DFT results

formula; space group; theory; remark; formation energy from the elements [eV per atom]
LaMg₄Ca₃; P4/mmm; DFT-HSE06; doubtful: it includes the strain energy of another functional's geometry; -0.09
InPbCsBrCl₅; P1; DFT-PBEsol; -; -1.38
AuInSb; P3m1; DFT-r2SCAN; -; -0.09
Mo₂S₃Te; Pmc2₁; DFT (LDA); doubtful: it includes the strain energy of another functional's geometry; -0.88